DFT results

According to r2SCAN+SOC + Boltzmann transport, hexagonal CaPt5 (P6/mmm) (remark: the same calculation in r2SCAN missed its lab check) has an electrical resistivity due to phonon scattering at 295 K, current along a of 27.7 micro-ohm cm, a phonon-limited electrical resistivity along c at 295 K of 18.5 micro-ohm cm and an orientationally averaged phonon-limited resistivity at 295 K of 23.7 micro-ohm cm.
At the PBEsol + Boltzmann transport with electron-phonon scattering level, Heusler Ni2ZrIn (Fm-3m) (remark: the same calculation in r2SCAN missed its lab check) shows a phonon contribution to the electrical resistivity at 295 K of 45.1 micro-ohm cm and a phonon-limited electron mean free path at 295 K, calculated as ρλ divided by the phonon-limited resistivity of 2.32 nm.
At the RPBE + Boltzmann transport with electron-phonon scattering level, CsCl-type RuSi (Pm-3m) (remark: the same calculation in r2SCAN missed its lab check) shows a phonon contribution to the electrical resistivity at 295 K of 4.79 micro-ohm cm and a phonon-limited electron mean free path at 295 K, calculated as ρλ divided by the phonon-limited resistivity of 35.3 nm.
At the r2SCAN+SOC + Boltzmann transport level, Al2Y (Fd-3m) (remark: the same calculation in r2SCAN missed its lab check) shows a phonon contribution to the electrical resistivity at 295 K of 28.1 micro-ohm cm, a phonon contribution to the electrical resistivity at 373 K of 36.1 micro-ohm cm and a phonon contribution to the electrical resistivity at 673 K of 61.8 micro-ohm cm.
At the r2SCAN + Boltzmann transport with electron-phonon scattering level, MoIr3 (P63/mmc) (remark: this method missed its lab check) shows an electrical resistivity due to phonon scattering at 295 K, current along a of 14.9 micro-ohm cm, a phonon-limited electrical resistivity along c at 295 K of 14.3 micro-ohm cm, an electron-phonon resistivity ρ_e-ph at 295 K (inverse of the orientationally averaged conductivity) of 14.7 micro-ohm cm and a phonon-limited electron mean free path at 295 K, calculated as ρλ divided by the phonon-limited resistivity of 6.27 nm.
At the r2SCAN + Boltzmann transport with electron-phonon scattering level, hcp Zn shows an electrical resistivity due to phonon scattering at 295 K, current along a of 6.59 micro-ohm cm, a phonon-limited electrical resistivity along c at 295 K of 8.41 micro-ohm cm, an electron-phonon resistivity ρ_e-ph at 295 K (inverse of the orientationally averaged conductivity) of 7.10 micro-ohm cm and a phonon-limited electron mean free path at 295 K, calculated as ρλ divided by the phonon-limited resistivity of 13.7 nm.
According to r2SCAN + Boltzmann transport, B19 WIr (remark: this method missed its lab check) has an electrical resistivity due to phonon scattering at 295 K, current along a of 11.7 micro-ohm cm, an electrical resistivity due to phonon scattering at 295 K, current along b of 11.6 micro-ohm cm, a phonon-limited electrical resistivity along c at 295 K of 11.6 micro-ohm cm and an orientationally averaged phonon-limited resistivity at 295 K of 11.6 micro-ohm cm.
According to r2SCAN + Boltzmann transport, cubic Laves phase Al2Lu (Fd-3m) (remark: this method missed its lab check) has a phonon contribution to the electrical resistivity at 295 K of 20.5 micro-ohm cm, a phonon contribution to the electrical resistivity at 373 K of 26.6 micro-ohm cm and a phonon contribution to the electrical resistivity at 673 K of 47.2 micro-ohm cm.